DFT results

Q: What does r2SCAN give for YGeTe$_3$ in P2$_1$/c, monoclinic?
A: The volumetric mass density is 5.68 g/cm3, the energy relative to competing phases is 67 meV per atom and the atomisation energy per atom is 3.79 eV per atom.

Task: estimate the r2SCAN result for GaNi$_2$Co$_2$FeMnGe in P$\bar{4}$m2, tetragonal.
Answer: net spin moment 1.41 μ_B/atom

Q: What does HSE06 give for Se$_2$S$_7$ in P3$_1$, trigonal?
A: The theoretical bandgap energy is 2.76 eV.

Q: What does r2SCAN, from the Fermi surface give for Al$_2$Rh$_3$Ti in P$\bar{3}$m1, trigonal?
A: The mean plasma energy ħω_p is 3.46 eV.